compound & system & theory & result \\
\hline
beta-silicon nitride & Sc-on-Si substitution (ScSi), 0 charge state, S = 1/2, symmetry close to Cs & DD-PBE0 on HSE06 geometries & spin population summed over all N atoms 1.00 electrons; spin population summed over all Sc atoms -0.01 electrons; spin population summed over all Si atoms 0.00 electrons \\
zinc oxide (ZnO) & Na-N pair (NaZn–NO), charge state +2, total spin 1, approximate point group C1 & HSE06 hybrid DFT & spin population summed over all N atoms 1.16 electrons; spin population summed over all Na atoms 0.01 electrons; spin population summed over all O atoms 0.71 electrons; spin population summed over all Zn atoms 0.12 electrons \\